DFT results

| crystal | space group | functional | result |
|---|---|---|---|
| CsCuLa<sub>2</sub>Se<sub>4</sub> | Cmcm | r²SCAN+rVV10 | calculated E<sub>g</sub> (direct) 1.22 eV |
| O<sub>8</sub>Sn<sub>3</sub>Ti | Immm | HSE06 | calculated E<sub>g</sub> (direct) 3.83 eV; calculated band gap including spin-orbit coupling 3.83 eV; theoretical density 6.35 g/cm³; energy above the convex hull of competing phases 32 meV atom⁻¹ |
| As<sub>3</sub>NSn<sub>2</sub>Zn<sub>2</sub> | C2 | HSE06 | calculated E<sub>g</sub> (direct) 0.28 eV; calculated band gap including spin-orbit coupling 0.25 eV |
| Ca4ZrN4 | P-1 | HSE06 | calculated E<sub>g</sub> (direct) 2.26 eV; calculated band gap including spin-orbit coupling 2.16 eV; theoretical density 3.35 g/cm³; energy above the convex hull of competing phases -10 meV atom⁻¹ |